Calculated properties

HISS+SOC run on Al4CuNiWRu (Fmm2, no. 42) (remark: doubtful: it includes the strain energy of another functional's geometry) finished: energy relative to the composition-weighted average of Ru2NiCuAl4 and W2NiCuAl4 in their Pmmm forms = 43.30 meV/atom